Calculated properties

crystal & symmetry & system & theory & remark & result \\
\hline
LiCdIrH6 & F-43m, #216 & - & revTPSS & - & computed lowest direct band-gap energy E_dir 3.905 eV \\
YInSc2Te2 & P4mm & - & DFT-PBEsol & - & electronic DOS in a window of about ±0.4 eV centered on the Fermi energy 0.878 states/eV per atom \\
Mg2Zn2S3Se & P3m1 & +2% uniaxial strain along [11-20], other dimensions held & DFT-r2SCAN & - & E_strain 2.677 meV/atom; uniaxial normal stress (compression negative) 1.925 GPa \\
In2Ga3Ge & Pm & - & TM & - & electronic DOS in a window of about ±0.4 eV centered on the Fermi energy 0.407 states/eV per atom \\
HfMoSi2C4 & P3m1 & +2% biaxial strain in the (0001) plane, other dimensions held & DFT-r2SCAN & without LO-TO splitting & top zone-centre optical mode 862 cm⁻¹ \\
Na2In2OSe3 & C2, #5 & fixed Na2Ga2OSe3 cell & HISS & - & computed lowest direct band-gap energy E_dir 2.896 eV \\
Rb5NaO2Te & P4/mmm, #123 & - & SevenNet-l3i5 (machine-learned potential) & - & atomic volume 36 Å³/atom \\
Lu2AlGaN4 & C2/m, #12 & fixed Sc2AlGaN4 cell & DFT-r2SCAN & - & static relative permittivity 27 \\
Mg2Zn2STe3 & Pmm2, #25 & - & DFT-r2SCAN & - & atomic volume 28 Å³/atom \\
Sc3Hf2ZrRu6 & Immm, #71 & - & r2SCAN+rVV10 & - & atomic volume 16 Å³/atom \\
ordered Cd0.8Zn0.2Se & I-4m2, #119 & - & DFT-PBEsol & - & atomic volume 27 Å³/atom \\
In4Co & I4/mmm, #139 & - & DFT-r2SCAN & - & ρ_calc 7.884 g/cm^3; mean distance to the closest neighbouring atom 2.695 Å; unit cell dimension a 8.657 Å; c 2.913 Å; average of the 2 shortest interatomic distances from the In site 2.695 Å \\
YInGe2O7 & C2, #5 & - & DFT-PBEsol & - & static relative permittivity 12 \\
V2MoO8 & Cmm2 & -2% biaxial strain in the (001) plane & DFT-HSE06 & - & computed band-gap energy 2.5 eV \\
CaAl3Zn & I4mm, #107 & fixed CaMg3Zn cell & LAK & - & computed band-gap energy 0.0 eV \\
Sc2MoAl5 & I4mm, #107 & fixed Sc2MoGa5 cell & DFT-r2SCAN & - & electronic DOS in a window of about ±0.2 eV centered on the Fermi energy 0.432 states/eV per atom \\
ordered Zr0.75Ti0.25O2 & P-43m, #215 & (001) biaxial strain, ε_∥ = +1.6%, ε_⊥ = 0 & HSEsol & - & computed lowest direct band-gap energy E_dir 5.004 eV \\
Ba2CdB2O6 & C2/m, #12 & under uniaxial strain of +1% in the [010] direction & RS-DDH & - & computed band-gap energy 6.2 eV \\
ordered Cs0.75K0.25H & Cmmm, #65 & - & DFT (LDA) & - & Voigt–Reuss–Hill shear modulus 8.48 GPa; VRH Young's modulus 21.45 GPa; highest phonon frequency at q = 0 for the cell used in the calculation 751.9 cm⁻¹; VRH Poisson's ratio 0.264; aggregate compressional wave velocity V_P 2.799 km/s; polycrystalline transverse sound velocity 1.585 km/s \\
HfZrCTe & P-6m2 & - & PET-OMAD-S (machine-learned potential) & without LO-TO splitting & top zone-centre optical mode 529 cm⁻¹ \\
Cs3TeO4F & P-43m, #215 & - & DFT-r2SCAN & doubtful & directionally averaged hole effective mass (harmonic mean) 2.739 m_0 \\
Mg6La4CuAg & Fmm2 & - & DFT-HSE06 & - & ΔH_f -0.1 eV atom⁻¹ \\
MgNiO2 & I4_1/amd, #141 & biaxial ε_∥ = +1%, (001) plane & rigid-ion Morse (force field) & not the ground state; without LO-TO splitting & top zone-centre optical mode 663 cm⁻¹ \\
BaAg2SnO4 & I222 & - & SevenNet-0 (machine-learned potential) & - & atomic volume 17 Å³/atom \\
SrZnInSi2 & Imm2, #44 & - & DFT-PBEsol & - & bulk resistivity at room temperature 23 μΩ-cm \\
MgGeZn2S4 & Pmm2, #25 & - & MACE-MPA-0 (machine-learned potential) & - & Debye temperature Θ_D from the average sound velocity 235.7 K \\
Ce2N2S & P-3m1, #164 & - & DFT-PBEsol & without LO-TO splitting & top zone-centre optical mode 472 cm⁻¹ \\
Fe2PtPd & Cmmm, #65 & - & BLYP & - & electronic DOS in a window of about ±0.2 eV centered on the Fermi energy 0.752 states/eV per atom; Fermi velocity averaged over the Fermi surface 3.876 10⁵ m/s; spin polarization P close to the Fermi level -57.15 %; max. atomic spin moment m_s 2.958 μB \\
HgMg4Se2Te3 & R3m, #160 & - & SevenNet-0 (machine-learned potential) & - & C44 11.94 GPa; VRH Poisson's ratio 0.346; aggregate compressional wave velocity V_P 3.630 km/s; polycrystalline transverse sound velocity 1.762 km/s; Debye temperature Θ_D from the average sound velocity 186.0 K \\
Ba2SrCl6 & P-62m, #189 & under +3% shear between [1-100] and [0001] & DFT-HSE06 & - & computed band-gap energy 5.6 eV \\
AgSn2 & Fm-3m & +1.6% biaxial strain in the (111) plane, other dimensions held & DFT-r2SCAN & - & mean distance to the closest neighbouring atom 2.939 Å; shortest Sn nearest-neighbour distance 2.939 Å; longest center-to-vertex distance in the Sn coordination polyhedron 2.951 Å \\
ordered Nb0.5Ta0.5Al5 & P312, #149 & - & r2SCAN-L & - & atomic volume 16 Å³/atom \\